DFT results

Q: What does r²SCAN give for the (10-10) facet of trigonal ZnBaO2 (P3121) (top layer ZnO, then ZnO and, on the other side, top layer Ba, then O)?
A: The average surface energy is 0.97 J/m2, the energy of filled surface states above the top of the valence band is 0.19 eV, the E_CBM − ESS (lowest unoccupied surface state) is 0.35 eV and the half the trace of the mean surface stress tensor (tensile positive) is 0.4 N/m.

Task: estimate the r²SCAN result for the (111) surface of MnCu4Sn (F-43m) (ending in Sn over Cu and, on the other side, ending in 3 Cu over Mn).
Answer: average surface energy 1.40 J/m2 and half the trace of the mean surface stress tensor (tensile positive) 2.1 N/m

Q: What does r²SCAN give for the (001) facet of tetragonal RhCeSi3 (I4mm) (top layer Ce, then Si and, on the other side, top layer Rh, then 2 Si)?
A: The average surface energy is 1.70 J/m2 and the half the trace of the mean surface stress tensor (tensile positive) is 0.8 N/m.

Q: What does r²SCAN give for the (110) facet of orthorhombic LaSi2P6 (Cmc21) (top layer 2 P, then SiP2 and, on the other side, top layer P, then 2 P)?
A: The average surface energy is 0.90 J/m2, the E_CBM − ESS (lowest unoccupied surface state) is 0.91 eV and the half the trace of the mean surface stress tensor (tensile positive) is 1.1 N/m.

Q: What does r²SCAN+rVV10 give for the (310) facet of monoclinic IrBa6O2 (C2/c) (top layer half a layer of Ba, then Ba, Ba, Ir, Ir and Ba and, on the other side, top layer Ba, then Ba, O, Ba, O, half a layer of Ba and 2 Ba)?
A: The average surface energy is 0.29 J/m2 and the half the trace of the mean surface stress tensor (tensile positive) is 0.1 N/m.

Q: What does r²SCAN give for the (001) facet of monoclinic Ni4B3 (C2/c) (top layer B, then 2 Ni and, on the other side, top layer Ni, then B)?
A: The average surface energy is 2.11 J/m2 and the half the trace of the mean surface stress tensor (tensile positive) is 3.1 N/m.

Task: estimate the r²SCAN result for the (001) facet of tetragonal V3Sc2Si4 (P41212) (top layer V, then Sc and, on the other side, top layer Sc, then 2 Si).
Answer: average surface energy 2.30 J/m2 and half the trace of the mean surface stress tensor (tensile positive) 1.1 N/m

Task: estimate the r²SCAN result for the (10-10) facet of hexagonal GaNbTiC (P-6m2) (top layer Ga (out of Ti2Ga), then 2 Nb (out of Nb2Ga) and 2 C and, on the other side, top layer Ga (out of Nb2Ga), then 2 Ti (out of Ti2Ga) and 2 C).
Answer: average surface energy 2.07 J/m2 and half the trace of the mean surface stress tensor (tensile positive) 1.7 N/m

Q: What does r²SCAN give for the (0001) facet of hexagonal Nb3NiSe6 (P6322) (top layer Ni, then 3 Se and, on the other side, top layer 3 Se, then 3 Nb)?
A: The average surface energy is 0.47 J/m2 and the half the trace of the mean surface stress tensor (tensile positive) is -0.1 N/m.

Task: estimate the r²SCAN result for the (100) facet of antiperovskite RhFe3N (top layer FeRh, then Fe2N and, on the other side, top layer Fe2N, then FeRh).
Answer: average surface energy 1.85 J/m2 and half the trace of the mean surface stress tensor (tensile positive) 2.1 N/m

Task: estimate the r²SCAN+rVV10 result for the (110) facet of cubic ordered AlSb0.75As0.25 (P-43m) (top layer Al2SbAs, then Al and, on the other side, top layer Al, then 2 Sb).
Answer: average surface energy 0.78 J/m2, E_CBM − ESS (lowest unoccupied surface state) 0.23 eV and half the trace of the mean surface stress tensor (tensile positive) 0.6 N/m

Q: What does r²SCAN give for the (103) facet of tetragonal ordered BeSe0.5S0.5 (I-42d) (top layer half a layer of Be, then Se and, on the other side, top layer half a layer of Be, then S)?
A: The average surface energy is 0.91 J/m2, the energy of filled surface states above the top of the valence band is 0.12 eV, the E_CBM − ESS (lowest unoccupied surface state) is 0.13 eV and the half the trace of the mean surface stress tensor (tensile positive) is 0.6 N/m.

Q: What does r²SCAN give for the (0001) facet of delta-SnAu (top layer Sn, then Au and, on the other side, top layer Au, then Sn)?
A: The average surface energy is 0.92 J/m2 and the half the trace of the mean surface stress tensor (tensile positive) is 1.4 N/m.

Task: estimate the r²SCAN+rVV10 result for the (100) surface of AgCr2Te4 (Fd-3m) (ending in Ag over 2 Te and, on the other side, ending in 2 Te over 2 Cr).
Answer: average surface energy 0.71 J/m2 and half the trace of the mean surface stress tensor (tensile positive) 0.5 N/m

Q: What does r²SCAN give for the (101) facet of orthorhombic TaLi2O3 (Immm) (top layer TaO, then Li and, on the other side, top layer LiO, then O)?
A: The average surface energy is 0.99 J/m2 and the half the trace of the mean surface stress tensor (tensile positive) is 0.4 N/m.

Q: What does r²SCAN give for the (100) facet of double perovskite WMgBa2O6 (Fm-3m) (top layer MgWO4, then O and, on the other side, top layer O, then 2 Ba)?
A: The average surface energy is 1.24 J/m2, the energy of filled surface states above the top of the valence band is 1.06 eV and the half the trace of the mean surface stress tensor (tensile positive) is 1.8 N/m.

Task: estimate the r²SCAN result for the (101) facet of tetragonal AlPd4MgSc2 (P4/mmm) (top layer 2 Sc, then 2 Pd and, on the other side, top layer 2 Pd, then MgAl).
Answer: average surface energy 1.52 J/m2 and half the trace of the mean surface stress tensor (tensile positive) 2.0 N/m

Q: What does r²SCAN give for the (001) facet of orthorhombic Ni4U3Si4 (Immm) (top layer Ni, then Si and, on the other side, top layer U, then Si)?
A: The average surface energy is 1.80 J/m2 and the half the trace of the mean surface stress tensor (tensile positive) is 0.2 N/m.

Task: estimate the r²SCAN result for the (110) facet of cubic InPt4Tb (F-43m) (top layer half a layer of Pt, then TbPt2In).
Answer: average surface energy 1.37 J/m2 and half the trace of the mean surface stress tensor (tensile positive) 1.7 N/m

Task: estimate the r²SCAN result for the (101) surface of beta-Fe2O(PO4) (I41/amd) (ending in half a plane of O over 3 O and, on the other side, ending in half a plane of O over O and 3 Fe).
Answer: average surface energy 1.48 J/m2 and half the trace of the mean surface stress tensor (tensile positive) 1.4 N/m

Task: estimate the r²SCAN result for the (103) facet of tetragonal Bi2Ba3O7 (I4/mmm) (top layer half a layer of Ba, then O).
Answer: average surface energy 0.72 J/m2 and half the trace of the mean surface stress tensor (tensile positive) 0.7 N/m

Q: What does r²SCAN give for the (110) facet of orthorhombic RuN2 (Pnnm) (top layer N, then N and, on the other side, top layer N, then 2 Ru)?
A: The average surface energy is 1.38 J/m2 and the half the trace of the mean surface stress tensor (tensile positive) is -1.0 N/m.

Q: What does r²SCAN give for the (101) facet of tetragonal Fe6CrGe (P4/mmm) (top layer half a layer of Fe, then 2 Fe and 2 Fe and, on the other side, top layer half a layer of Fe, then CrGe)?
A: The average surface energy is 2.16 J/m2 and the half the trace of the mean surface stress tensor (tensile positive) is 1.2 N/m.

Task: estimate the r²SCAN result for the (010) facet of orthorhombic HfY3As4 (Cmmm) (top layer YHfAs2, then As and, on the other side, top layer Y2As, then As).
Answer: average surface energy 0.75 J/m2 and half the trace of the mean surface stress tensor (tensile positive) 1.5 N/m